Task: estimate the HSE06 ΔSCF on r2SCAN+rVV10 geometries result for a Cl atom (in C10H10ClHf; bonded to Hf; accepting 2 H bonds from O) of the adsorbed product of the step O-H* + HfCp2Cl2 → O-Hf(C5H5)2Cl* + HCl on α-cristobalite SiO₂ (101) with silanol number α_OH = 4.9 nm⁻² (single silanols) (coverage 0.61 per nm²) (remark: not checked against measurements; the product may have lower forms).
Answer: core-level Cl 2p3/2 binding-energy shift (relative to Cl bonded to Hf in gaseous HfCp2Cl2) 0.64 eV

Q: What does RPBE ΔSCF on r2SCAN+rVV10 geometries give for a Cl atom (in Cl4Ta; bonded to Ta, and to Ir of the surface; one of 3 alike) of the adsorbed product of the step TaCl5 → TaCl4* + Cl* on bare Ir(111) (coverage 0.98 per nm²) (remark: not checked against measurements; the product may have lower forms)?
A: The core-level Cl 2p3/2 binding-energy shift (relative to Cl bonded to Ta in gaseous TaCl5, the mean over its unlike such atoms, after adding the adsorbate-free surface's work function) is -1.79 eV.

Task: estimate the r2SCAN ΔSCF on r2SCAN+rVV10 geometries result for a Cl atom (bonded to Al of the surface) of reacted SiHCl3 (split into Cl2H2OSi (with OH from the slab, with no bond to the surface) and Cl (on Al)) on amorphous Al2O3 with 7.2 OH per nm² (coverage 0.90 per nm²) (remark: not checked against measurements; one small patch, and a learned potential made the glass; the surface is metastable, as it has a lower form; other products may be lower).
Answer: core-level Cl 2p3/2 binding-energy shift (relative to Cl bonded to Si in gaseous SiHCl3) -3.19 eV, initial-state part of the Cl 2p3/2 shift (relative to Cl bonded to Si in gaseous SiHCl3) -2.28 eV and final-state (screening) part of the Cl 2p3/2 shift (relative to Cl bonded to Si in gaseous SiHCl3) -0.91 eV

Task: estimate the r2SCAN ΔSCF on r2SCAN+rVV10 geometries result for a Cl atom (bonded to Al, and to Ru of the surface; one of 2 alike) of intact adsorbed AlCl3 on bare Ru(0001) (coverage 0.99 per nm²) (remark: not checked against measurements; at best metastable, as a reacted form is lower).
Answer: core-level Cl 2p3/2 binding-energy shift (relative to Cl bonded to Al in gaseous AlCl3, after adding the adsorbate-free surface's work function) -2.76 eV, initial-state part of the Cl 2p3/2 shift (relative to Cl bonded to Al in gaseous AlCl3, after adding the adsorbate-free surface's work function) 0.33 eV and final-state (screening) part of the Cl 2p3/2 shift (relative to Cl bonded to Al in gaseous AlCl3, after adding the adsorbate-free surface's work function) -3.09 eV

Task: estimate the r2SCAN ΔSCF on r2SCAN+rVV10 geometries result for a Cl atom (in Cl4Mo; bonded to Mo; one of 2 alike) of reacted MoCl5 (split into Cl4Mo (on Mo and O) and Cl (on Mo)) on p(2×1)-O/Mo(110) (0.5 ML, threefold hollow) (coverage 0.89 per nm²) (remark: not checked against measurements; other products may be lower).
Answer: core-level Cl 2p3/2 binding-energy shift (relative to Cl bonded to H in gaseous HCl, after adding the adsorbate-free surface's work function) -4.92 eV, initial-state part of the Cl 2p3/2 shift (relative to Cl bonded to H in gaseous HCl, after adding the adsorbate-free surface's work function) -0.82 eV and final-state (screening) part of the Cl 2p3/2 shift (relative to Cl bonded to H in gaseous HCl, after adding the adsorbate-free surface's work function) -4.10 eV

Q: What does r2SCAN ΔSCF on r2SCAN+rVV10 geometries give for a Cl atom (in Cl2HSi; bonded to Si; one of 2 alike) of reacted SiHCl3 (split into Cl2HSi (on Si) and Cl (on Si)) on clean Si(100)-p(2×2) with buckled dimers (coverage 0.85 per nm²) (remark: not checked against measurements; other products may be lower)?
A: The core-level Cl 2p3/2 binding-energy shift (relative to Cl bonded to Si in gaseous SiHCl3) is -1.80 eV, the initial-state part of the Cl 2p3/2 shift (relative to Cl bonded to Si in gaseous SiHCl3) is 0.03 eV and the final-state (screening) part of the Cl 2p3/2 shift (relative to Cl bonded to Si in gaseous SiHCl3) is -1.83 eV.

Task: estimate the PBEsol ΔSCF on r2SCAN+rVV10 geometries result for a Cl atom (bonded to B; accepting an H bond from O; one of 2 alike) of intact adsorbed BCl3 on amorphous HfO2 with 6.7 OH per nm² (coverage 0.84 per nm²) (remark: not checked against measurements; one small patch, and a learned potential made the glass; a bond of the surface opens).
Answer: core-level Cl 2p3/2 binding-energy shift (relative to Cl bonded to B in gaseous BCl3) -2.91 eV

Task: estimate the RPBE ΔSCF on r2SCAN+rVV10 geometries result for a Cl atom (bonded to Si, and to Rh of the surface; one of 3 alike) of intact adsorbed SiCl4 on adsorbate-free Rh (111) facet (coverage 1.01 per nm²) (remark: not checked against measurements; at best metastable, as a reacted form is lower).
Answer: core-level Cl 2p3/2 binding-energy shift (relative to Cl bonded to Si in gaseous SiCl4, after adding the adsorbate-free surface's work function) -1.27 eV

Q: What does PBEsol ΔSCF on r2SCAN+rVV10 geometries give for a Cl atom (bonded to Si of the surface; Cl-surface Si 2.12 Å) of reacted GeCl4 (split into Cl3Ge (on Ni and Si) and Cl (on Si)) on clean NiSi(010) surface (indexed in Pnma with b as the shortest axis) (coverage 0.89 per nm²) (remark: not checked against measurements; the thin slab distorts; the surface is metastable, as it has a lower form; other products may be lower)?
A: The core-level Cl 2p3/2 binding-energy shift (relative to Cl bonded to Ge in gaseous GeCl4, after adding the adsorbate-free surface's work function) is -3.11 eV.

Q: What does PBEsol ΔSCF on r2SCAN+rVV10 geometries give for a Cl atom (bonded to Hf; one of 4 alike) of intact adsorbed HfCl4 on (101̄0) surface of β-Si₃N₄ with NH₂ and NH coverages of 4.5 and 4.5 nm⁻² (coverage 0.76 per nm²) (remark: not checked against measurements)?
A: The core-level Cl 2p3/2 binding-energy shift (relative to Cl bonded to Hf in gaseous HfCl4) is -3.49 eV.

Task: estimate the r2SCAN ΔSCF on r2SCAN+rVV10 geometries result for a Cl atom (bonded to Si; one of 2 alike) of intact adsorbed SiCl2 on CoSi₂(111) without adsorbates, its outer trilayer consisting of one Co plane between two Si planes (coverage 0.91 per nm²) (remark: not checked against measurements).
Answer: core-level Cl 2p3/2 binding-energy shift (relative to Cl bonded to Si in gaseous SiCl2, after adding the adsorbate-free surface's work function) -1.93 eV, initial-state part of the Cl 2p3/2 shift (relative to Cl bonded to Si in gaseous SiCl2, after adding the adsorbate-free surface's work function) 0.29 eV and final-state (screening) part of the Cl 2p3/2 shift (relative to Cl bonded to Si in gaseous SiCl2, after adding the adsorbate-free surface's work function) -2.22 eV